DFT results

Calculations on substitutional Cl on the C site (Cl_C) in 4H-SiC (space group P6₃mc) (4H polytype, charge 0, spin 1/2, on the hexagonal site of C, about Cs symmetry, nucleus: Si with 4 C at 1.89 to 1.90 Å and 1 Si at 2.64 Å, 2.64 Å from the atom with the most spin) with hybrid DFT (HSE06) (remark: the isotropic part lacks core polarization) yield a Si-29 contact hyperfine constant of -25.1 MHz and an anisotropic part b of the silicon-29 hyperfine interaction (where A∥ = a + 2b) of -1.10 MHz.
Calculations on the reaction O-H* + HfCpCl3 → O-HfCl3* + CpH (HfCpCl3 = trichloro(cyclopentadienyl)hafnium) on a-Al₂O₃ (7.2 OH/nm²) (A = 1.11 nm² per cell) with rev-vdW-DF2//r2SCAN+rVV10 (remark: r2SCAN+rVV10 missed its lab check on barriers; a higher saddle may lie on the way; one patch of a glass that a learned potential made; other bonds change too; the slab has a lower form) yield a transition-state energy relative to the separated reactants of -0.48 eV.
Calculations on an O atom (bonded to 3 Ga; 3.06 Å from the defect) at an O vacancy holding two H (charge 0; as two H on metals; the missing O was bonded to 4 Ga; nearest metals Ga at 1.8 Å, Ga at 2.1 Å, Ga at 2.2 Å, Ga at 2.3 Å and Ga at 3.2 Å) in a-Ga₂O₃ with DFT (r2SCAN) (remark: not checked against measurements; a learned potential made the glass; with the core hole its sign may differ) yield an O 1s binding energy shift in the initial-state approximation, relative to the O mean in the pristine film of -0.04 eV and an initial-state O 1s core-level shift (CLS) from the same atom's binding energy in the pristine structure of -0.10 eV.
With r2SCAN+rVV10, we obtain for Y-doped wurtzite Al₀.₆₇Sc₀.₃₃N with Y on 16.7% of cation sites ((0001) film, equibiaxial strain +3%, one SQS realization (Al₂₄Sc₁₆Y₈N₄₈), single polarization domain) (remark: this method missed its lab check) an effective piezoelectric coefficient d33,f of a clamped film along the film normal of 29.28 pm/V.
With harmonic transition-state theory on rev-vdW-DF2, we obtain for HN(CH₃)₂* → N(CH₃)₂* + H* on Hf/N-terminated HfN(100) (remark: this method missed its lab check on barriers; the program warned about an electronic state) a log10 of the forward rate constant in s⁻¹ at 200 °C of 4.8, a log10 of the forward rate constant in s⁻¹ at 300 °C of 6.2, a log10 of the forward rate constant in s⁻¹ at 400 °C of 7.3, a 300 °C reverse rate constant per site at unit coverages, log10(k/s⁻¹) of -0.6 and a common logarithm of the reaction probability per molecule striking the surface from the gas at 300 °C of -0.7.
Calculations on the reaction O-SiMe3* + AlMe3 → O-AlMe2* + SiMe4 (inhibitor's displacement; following O-H* + SiMe3(NMe2) → O-SiMe3* + HNMe2; the grafted Si is bonded to one O of the surface) on α-cristobalite SiO₂(101) with 4.9 Q3 silanols (single Si-OH) per nm² (A = 1.63 nm² per surface cell) with RPBE//r2SCAN+rVV10 (remark: not checked against measurements) yield a binding energy before reaction (negative if bound) of -0.10 eV, an E(separated products) − E(separated reactants) of -0.78 eV, an overall reaction energy at the best site found, separated reactants to separated products of -0.89 eV, a reaction energy excluding product desorption (separated reactants to adsorbed products) of -0.46 eV and an energy required to desorb the gaseous product of -0.32 eV.
Calculations on HfO₂:Y,Sc (P21/c monoclinic), Y on 6.25% and Sc on 6.25% of cation sites, compensating vacancies on 3.12% of O sites (σ = 0, single SQS configuration, Hf₂₈Y₂Sc₂O₆₂) with hybrid DFT (HSE06) (remark: not checked against measurements) yield a short lattice constant of the pseudocubic cell of 5.161 Å, a middle pseudocubic lattice parameter of 5.178 Å and a longest cell edge in the pseudocubic setting of 5.307 Å.
Calculations on chlorine interstitial defect in amorphous In-Ga-Zn oxide of metal composition In:Ga:Zn = 3:1:1 (site optimized at q = -1 to chloride, Cl bound to In neighbors at 2.60 Å, 2.65 Å and 2.85 Å, ε_F at the CBM, Cl chemical potential from ½Cl₂) with HSE06 (relaxed in HSE06) (remark: a learned potential made the glass; not checked against measurements; one site in one model) yield a formation energy in charge state -1 of -0.63 eV.
With rev-vdW-DF2, we obtain for SiF-covered Si-terminated Mo₅Si₃(110) (in-plane cell area 1.01 nm²) (remark: not checked against measurements) an adlayer energy of formation normalized per adsorbate, 1.0 adsorbates per nm², reference gases HF, SiH₄ and H₂ of -1.66 eV, an adlayer energy of formation normalized per adsorbate, 4.0 adsorbates per nm², reference gases HF, SiH₄ and H₂ of -1.59 eV, an adlayer energy of formation normalized per adsorbate, 8.0 adsorbates per nm², reference gases HF, SiH₄ and H₂ of -1.50 eV, an adlayer energy of formation normalized per adsorbate, 9.9 adsorbates per nm², reference gases HF, SiH₄ and H₂ of -1.40 eV and an adlayer energy of formation normalized per adsorbate, 11.9 adsorbates per nm², reference gases HF, SiH₄ and H₂ of -1.22 eV.
Calculations on the reaction AlCpI2* → AlI2* + (Cp)* on Al-terminated Al3Ta(110) with harmonic transition-state theory on optB88-vdW//rev-vdW-DF2 (remark: the same calculation in rev-vdW-DF2 missed its lab check on barriers) yield a log10 of the forward rate constant in s⁻¹ at 200 °C of 8.0, a log10 of the forward rate constant in s⁻¹ at 300 °C of 8.8, a log10 of the forward rate constant in s⁻¹ at 400 °C of 9.4, a 300 °C reverse rate constant per site at unit coverages, log10(k/s⁻¹) of 10.5 and a common logarithm of the reaction probability per molecule striking the surface from the gas at 300 °C of 0.0.
Calculations on Al₃Sc(111) (L12 structure, unreconstructed) with DFT-PBEsol (remark: not checked against measurements) yield an E_vac − E_F of 4.37 eV.
Calculations on the reaction Ru(cyclo[C(CH2CH2)CHCHCHCH])(EtCp)* → Ru(EtCp)* + cyclo[C(CH2CH2)CHCHCHCH]* on Ru(10-11) with RPBE//rev-vdW-DF2 yield an activation energy (E_a) relative to the adsorbed reactant state of 0.19 eV.
With transition-state theory on r2SCAN+rVV10, we obtain for the reaction PhSH → SPh* + H* (by S-H scission, on the surface's metal atoms; PhSH = benzenethiol) on clean TiN (100) facet (lateral cell area 1.16 nm², under 10 Pa of gas) (remark: this method missed its lab check on sticking probabilities; a structure isn't fully relaxed; assumes that the H is carried off; with estimated vibrations) a lg(r_net / s⁻¹) per site, competing pathways excluded, T = 150 °C of 4.4, a lg(r_net / s⁻¹) per site, competing pathways excluded, T = 250 °C of 4.3, a lg(r_net / s⁻¹) per site, competing pathways excluded, T = 350 °C of 4.3 and a lg(r_net / s⁻¹) per site, competing pathways excluded, T = 450 °C of 4.3.
Calculations on an isolated pair of neutral F and Ba atoms (lowest electronic state found, head-on collision, by centre-of-mass energy) with scalar-relativistic CCSD(T) (remark: not checked against measurements; a point of its curve is missing) yield a distance of closest approach at 1000 eV of 0.4935 Å.
Calculations on F at the coincidence boundary between Rh (111) and hexagonal wurtzite AlN (0001̄) terminated by N (A = 0.75 nm² per solute, coincidence lattice of 4:3 surface meshes, azimuthal rotation 30°, AlN strained by -0.1% and -0.1%) with DFT-PBEsol (remark: the same calculation in r2SCAN missed its lab check; an idealized interface, with no sites tried inside the AlN; a lower, rearranged form isn't counted; a lower, rearranged form on a fracture surface isn't counted; includes a transfer of charge that parted faces wouldn't have) yield a Rice-Wang change in work of separation per solute atom, solute on the AlN fracture surface (negative if embrittling) of -1.84 eV.
With HSE06-D3(BJ)//r2SCAN+rVV10, we obtain for the etch reaction NiCl2(s) + 2 Hhfac(g) → Ni(hfac)2(g) + 2 HCl(g) of bulk crystalline NiCl₂ (space group R-3m) (remark: only r2SCAN+rVV10 has a lab check's verdict; a structure isn't fully relaxed; another spin state is close in energy) a net reaction energy per atom removed of 2.08 eV.
With rev-vdW-DF2, we obtain for SiHCl₂ on the Si-terminated PtSi(011) surface (axes b < a < c) a nearest-neighbor distance from adsorbate Si to surface Si of 2.34 Å, an intramolecular Cl–Si bond length of the adsorbed species of 2.07 Å and an intramolecular Si–H bond length of the adsorbed species of 1.49 Å.
Calculations on an O atom (bonded to 1 In, 2 Ga and 1 Zn; 2.13 Å from the defect) at interstitial H (charge -1; as H on metal; nearest metals In at 1.7 Å, In at 2.0 Å, Ga at 2.6 Å, Ga at 2.7 Å and Ga at 3.5 Å) in a-In–Ga–Zn–O with cation ratio In:Ga:Zn = 3:2:1 with DFT (r2SCAN) (remark: not checked against measurements; a learned potential made the glass; usually not the lowest form at this charge; without the cell's charged background, about 0.2 eV higher per unit of positive charge; with the core hole its sign may differ) yield an O 1s binding energy shift in the initial-state approximation, relative to the O mean in the pristine film of 0.43 eV and an initial-state O 1s core-level shift (CLS) from the same atom's binding energy in the pristine structure of -0.17 eV.
With PW6B95-D3(BJ)//ωB97X-D3(BJ), we obtain for the reactant complex of the gas-phase oxygen transfer Rh(acac)(CO) + N2O → RhO(acac)(CO) + N2 (singlet; acac: acetylacetonate) (remark: not checked against measurements) a H − H(separated reactants) at 298 K of -93.4 kJ mol⁻¹.
With rev-vdW-DF2, we obtain for the transition state for N diffusion into Mo(111) (1.9 N atoms per nm², between the lowest-energy site up to 2.15 Å below the surface and the lowest-energy site 2.15–4.3 Å below it) a maximum displacement of the host atoms of 0.32 Å and an energy penalty for host lattice deformation of 1.30 eV.
Calculations on gas-phase cleavage of CoI(CO)₂⁺ into CoI(CO) and CO with charge retention on CO with ωB97M-V//ωB97X-D3(BJ) (remark: not checked against measurements; a ground state's spin is unsure) yield a dissociation energy D_0 of 6.67 eV.
Calculations on CoCl(ads) → Co(ads) + Cl(ads) on mixed Al/Co-terminated CoAl(110) with RPBE//rev-vdW-DF2 (remark: this method puts whole depositions too far uphill; the program warned about an electronic state; may include the slab's own magnetism) yield an energy of reaction with all species adsorbed separately of 0.27 eV.
Calculations on an O atom (bonded to 2 In and 1 Zn at 1.93 to 2.06 Å) in amorphous InGaZnO4 of low density (5.53 g/cm³) (defect-free, quenched sample 6) with LAK on r2SCAN geometries (remark: such values missed their lab check; a learned potential made the glass) yield a NQCC C_Q for ¹⁷O of 4.77 MHz.
Calculations on aluminum- and cerium-doped Pca2_1 ZrO₂ with the two dopants on 6.25% and 3.12% of the cation sites respectively and 1.56% of the O sites vacant for charge compensation (0 GPa, Zr₂₉Al₂CeO₆₃ quasirandom supercell, single configuration, single domain, 1-axis on the long axis, 3-axis on the polarization vector as defined from cubic fluorite) with hybrid DFT (HSE06) (remark: not checked against measurements) yield a piezoelectric tensor element e33 of -1.39 C/m2, a piezoelectric tensor element e31 of -1.60 C/m2, a piezoelectric tensor element e32 of -1.58 C/m2, a piezoelectric tensor element e15 of -0.20 C/m2 and a piezoelectric tensor element e24 of 0.77 C/m2.